1. cubic BeTe (space group No. 216): rev-vdW-DF2 cell parameter a 5.651 Å [expt.: a = 5.626 Å (sphalerite, 298 K)]